Simulation summary

When ordered HfMo0.5W0.5O5 (space group Pm) is calculated with PBEsol (remark: doubtful), the effective mass of electrons is 0.87 m_e.
When ordered In0.5Ga0.5N (space group P-3m1) (fixed InAlN2 cell) is calculated with OFR2, the effective mass of electrons is 0.10 m_e.
We ran PBEsol on K2CdGeSe3S (space group Cmm2) and found that its effective mass of electrons is 0.45 m_e.
When Ne (space group Fm-3m) is calculated with LDA+SOC (remark: doubtful: the result may owe much to the strain of another method's geometry), the effective mass of electrons is 0.77 m_e. As measured, Ne (solid, Fm-3m) has an electron mass of 0.5 m_e (from Wannier series of methyl iodide impurity, impurity absorption spectra).
We ran MN12-SX on C4H5N3O2 (space group P1) (at 4 gigapascals) (remark: doubtful) and found that its effective mass of electrons is 1.62 m_e.
When N-Nb2O5 (space group C2/m) (-3.6% biaxial strain in the (001) plane) is calculated with PBEsol (remark: doubtful: the cell isn't fully relaxed), the effective mass of electrons is 0.80 m_e. Experiment gives Nb2O5 (α) an electron mass of 4 m_e (oxygen-deficient, n-type, Seebeck effect).
When ScHfNO2 (space group I212121) ((001)-plane biaxial strain: +1%) is calculated with mBJ, the effective mass of electrons is 0.89 m_e.
When ordered Mg0.6Hg0.2Zn0.2Se (space group R3m) is calculated with vdW-DF-C09, the effective mass of electrons is 0.11 m_e.
When CsIBr6 (space group C2/m) is calculated with PBEsol (remark: doubtful), the effective mass of electrons is 0.23 m_e.
When C5H4N2O3Se2 (space group P-1) is calculated with TASK, the effective mass of electrons is 2.95 m_e.
We ran r²SCAN on Ta2MoO8 (space group Cmm2) (+6.75% shear strain between [010] and [001]) (remark: doubtful: the cells may differ in a second way, such as a distortion that only some of them made, so their differences needn't come from the stated change) and found that its effective mass of electrons is 2.22 m_e.
When silyl fluoride (space group P21/c) is calculated with rVV10, the effective mass of electrons is 0.80 m_e.
When Ti3Pt3Ge2Si (space group Imm2) ((001)-plane biaxial strain: -1.6%) is calculated with PBEsol (remark: doubtful), the effective mass of electrons is 0.48 m_e.
When C7H6N4Se3 (space group P-1) (fixed C7H6N4S3 cell) is calculated with rVV10 (remark: doubtful), the effective mass of electrons is 1.68 m_e.
We ran GLLB-SC on Li9BiSb2 (space group Immm) ((001)-plane biaxial strain: +1.5%) (remark: doubtful) and found that its effective mass of electrons is 0.35 m_e.
We ran LDA on Pb2ZnF6 (space group I4/mmm) and found that its effective mass of electrons is 0.98 m_e.
We ran LDA on chlorine (space group Pbca) and found that its effective mass of electrons is 1.11 m_e.
We ran r²SCAN on KAg3CdC6N6 (space group P312) ((0001)-plane biaxial strain: +1.5%) and found that its effective mass of electrons is 0.59 m_e.
When BaPb2Te3 (space group P-3m1) ((0001)-plane biaxial strain: +1%) is calculated with LDA, the effective mass of electrons is 0.17 m_e.
When Ag2ZnSiSe2Te2 (space group C2) ([100] axis strained uniaxially by +2%) is calculated with PBEsol (remark: doubtful: the gap is so narrow that the bands may be inverted), the effective mass of electrons is 0.06 m_e.
When titanium orthosilicate (space group P21) is calculated with r²SCAN (remark: doubtful), the effective mass of electrons is 6.27 m_e.
When C4H8N3O4As (space group P1) (at 0.5 gigapascals) is calculated with HSE06+D3(BJ) (remark: doubtful), the effective mass of electrons is 4.19 m_e.
When LiZn2AlSe4 (space group I-4) (fixed LiCd2AlSe4 cell) is calculated with sX-LDA, the effective mass of electrons is 0.18 m_e.
We ran r²SCAN on Mg7S5Se2 (space group R-3m) ((0001)-plane biaxial strain: -1.6%) and found that its effective mass of electrons is 0.34 m_e.
We ran revTPSS on CsCl-type barium monoxide (space group Pm-3m) and found that its effective mass of electrons is 0.45 m_e. In the lab, BaO (phase not stated) shows an electron mass of 0.59 m_e (600 K, Hall mobility).
When ordered Mg0.5Zn0.5MoN2 (space group P-3m1) ([0001] axis strained uniaxially by -3.6%) is calculated with PBEsol, the effective mass of electrons is 0.50 m_e.
We ran SCAN on Cs2SCl2Br4 (space group I4/mmm) and found that its effective mass of electrons is 0.48 m_e.
We ran PBEsol on beta-iron disilicide (at 6 gigapascals) (remark: doubtful: two programs disagree under PBEsol) and found that its effective mass of electrons is 4.86 m_e.
When H2GaCl5 (space group P1) is calculated with r²SCAN+D3(BJ), the effective mass of electrons is 0.86 m_e.
We ran PBEsol on SrPtH4 (space group Immm) (+1.12% shear deformation between [001] and [100]) and found that its effective mass of electrons is 0.26 m_e.
We ran GFN1-xTB (tight binding) on SiN2 (space group Pa-3) (+2.4% uniaxial strain along [001]) and found that its effective mass of electrons is 2.01 m_e.
When rubidium dibromoiodide (space group R-3m) is calculated with r²SCAN, the effective mass of electrons is 0.90 m_e.